Within r2SCAN, La$_{3}$AgAl$_{3}$Si$_{2}$ (P$\bar{6}$2m, hexagonal) is found to have a ratio of absorption cross-section to particle volume for a small sphere suspended in water at wavelengths of 400 to 700 nm of 13 μm²/μm³ and a ratio of absorption cross-section to particle volume for a small sphere suspended in water at wavelengths of 700 to 1350 nm of 3.8 μm²/μm³. Within r2SCAN+rVV10 shifted to the HSE06 gap, CsPBr$_{3}$ (P$\bar{1}$, triclinic) is found to have a theoretical absorption threshold measured from the band-gap energy of 0.04 eV, a direct-transition absorption onset at α = 10 × 10⁴ cm⁻¹ of 3.40 eV, an absorption coefficient at 589 nm from direct transitions of 0.00 per μm and an ideal solar cell efficiency η (thickness L = 0.5 μm, direct absorption) of 9.3 %.